First-principles data

RuMo₄Ni (space group P3m1) was studied in SevenNet-0 (machine-learned potential), where its lowest zone-center optical phonon frequency (negative if imaginary) equals -31.30 cm-1.

Within AM05, Rb₂MnFeC₆N₆ (space group Fm3̄m) is found to have a net magnetic moment μ of 0.06 μB per atom.

SbB₂N₃ (space group P6₃/m) was studied in r2SCAN+SOC, where its mean density of states in a window of roughly ±0.4 eV centred on EF equals 0.470 states/eV per atom.

Within v2-sregTM, ordered Ta₃Ga₀.₅Al₀.₅ (space group P6̄m2) (using the Zr₆GaAl cell parameters) is found to have a calculated bandgap of 0.00 eV.